First-principles data

ωB97M-V//r²SCAN+rVV10 predicts that the ligand transfer F* + BBr3 → Br* + BFBr2, which hands Br to a top Sc atom (originally bonded to 5 F) on (100) ScF3 at the fivefold site (A = 1.62 nm² per surface cell) (remark: not checked against measurements) has an energy of the most strongly bound state found (relative to the separated reactants) of -2.42 eV and a reaction energy (from the most strongly bound state found to the separated products) of 1.63 eV.
r²SCAN+rVV10 predicts that the etch step F2(g) → F (on a further Ge and a further Ge) + F (on the site's own Ge), with the surface's Ge-Ge parted (the first reaction of F2 near the Ge-Ge back bond of (*Ge)GeF3; once the site has reacted with 2 F2) on (2×1)-reconstructed Ge(100) surface with each dimer atom capped by a single F (1.28 nm² slab model) has a zero-point correction to the adsorption energy before reaction of 0.03 eV and a zero-point correction to the reaction energy (from the separated reactants to the product) of 0.04 eV.
r2SCAN gives InAs in F-43m, #216 (uniaxial strain εzz, z ⊥ (110), εxx = εyy = εxy = 0) an in-plane normal stress (along [001], at the highest stress, positive in tension) of 4.83 GPa, an in-plane normal stress (perpendicular to [001] in the plane, at the highest stress, positive in tension) of 2.20 GPa, a shortest In-As distance (among the unstrained crystal's neighbours, at the highest stress) of 2.69 Å and a longest In-As distance (among the unstrained crystal's neighbours, at the highest stress) of 3.05 Å.
RPBE ΔSCF on r²SCAN+rVV10 geometries gives a surface Mo atom (bonded to 10 Mo, and to N and Mo of the adsorbate; 0.1 Å above the adsorbate-free surface's top heavy atom; one of 2 alike) beside intact adsorbed Mo(NtBu)2(NMe2)2 on clean Mo(110) (at a coverage of 0.65/nm²) (remark: its lab check passed, but had no case like this; at best metastable, as a reacted form is lower) a core-level Mo 3d5/2 binding energy (from the Fermi level, calibrated to one measured line) of 227.76 eV and a core-level Mo 3d5/2 binding-energy shift (relative to the substrate's own line) of -0.14 eV.